DFT results

reaction Ir(cyclo[CH2CH2CHCHCH2CHCHCH])(Cp)* → Ir(Cp)* + cyclo[CH2CH2CHCHCH2CHCHCH]* on Ir(100); harmonic transition-state theory on rev-vdW-DF2 (remark: this method missed its lab check on barriers; a much lower path may exist; an earlier saddle may be higher); log10(k_rev/s⁻¹) at 300 °C, per site at unit coverages: -7.2
the reaction SiH2F2* → SiHF2* + H* on Rh(211); harmonic transition-state theory on RPBE//rev-vdW-DF2 (remark: it probably has a faster way to split; no saddle, as the path falls straight to the products; a reactant or product has no intact minimum; further bonds break past the saddle); log10(k_rev/s⁻¹) at 300 °C, per site at unit coverages: 13.1
the reaction Si2H6* + Cl* → SiH3SiH2* + HCl* on Ru/Si-terminated CsCl-type RuSi(110) precovered with 7.2 Cl per nm², 0.97 nm² cell; harmonic transition-state theory on RPBE//rev-vdW-DF2 (remark: an adsorbed state may be short-lived; the surface itself rearranges; an adsorbate has partly split; the barrier may be far too high, as the path may not begin at the reactant's lowest pose; the layer rearranges into a higher form than its reference, and a lower one may exist); log10(k_rev/s⁻¹) at 300 °C, per site at unit coverages: 5.6
SiI₃OCH(CH₃)₂* → CH₃CH(CH₃)O* + SiI₃* on the Si-terminated C49-TiSi₂(021) surface (a < c < b); harmonic transition-state theory on rev-vdW-DF2 (remark: this method missed its lab check on barriers; the surface itself rearranges; an adsorbate has partly split; only an estimate, as no saddle converged; further bonds break past the saddle); log10(k_rev/s⁻¹) at 300 °C, per site at unit coverages: -2.1
surface AlH(CH₃)₂ splitting into AlH(CH₃) and CH₃, all adsorbed, on Al-terminated θ-CuAl₂(001) precovered with 2.2 hfac per nm², 1.83 nm² cell, hfac: hexafluoroacetylacetonate; harmonic transition-state theory on optB88-vdW//rev-vdW-DF2 (remark: the same calculation in rev-vdW-DF2 missed its lab check on clean surfaces' barriers; the layer rearranges into a lower form than its reference; the surface itself rearranges; counts from the reactant's rearranged layer; the search may have missed a lower arrangement of the layer); log10(k_rev/s⁻¹) at 300 °C, per site at unit coverages: 6.1
fragmentation of surface-bound MoN(PF₃)₃ into surface-bound MoN(PF₃)₂ and PF₃ on the (001) face of beta-Mo₂N terminated by molybdenum and nitrogen; harmonic transition-state theory on r2SCAN+rVV10//rev-vdW-DF2 (remark: the same calculation in rev-vdW-DF2 missed its lab check on barriers); log10(k_rev/s⁻¹) at 300 °C, per site at unit coverages: 4.7
the reaction Ru(EtCp)(dmpd)* + H* → Ru(EtCp)* + Hdmpd* on Ru(10-15), Hdmpd: 2,4-dimethyl-1,3-pentadiene, dmpd: 2,4-dimethylpentadienyl; harmonic transition-state theory on optB88-vdW//rev-vdW-DF2 (remark: the same calculation in rev-vdW-DF2 missed its lab check on barriers; an adsorbate's ring lies on the surface, and has nearly left its metal; the barrier may be far too high, as the path may not begin at the reactant's lowest pose; only an estimate, as no saddle converged); log10(k_rev/s⁻¹) at 300 °C, per site at unit coverages: -16.0
reaction Si₃H₈* → SiH₃SiH₂* + SiH₃* on Si-terminated tetragonal MoSi₂(112) precovered with 1.8 C₆H₆ per nm², in-plane cell area 1.65 nm²; harmonic transition-state theory on rev-vdW-DF2 (remark: this method missed its lab check on clean surfaces' barriers; an adsorbed state may be short-lived; only an estimate, as no saddle converged); log10(k_rev/s⁻¹) at 300 °C, per site at unit coverages: -2.0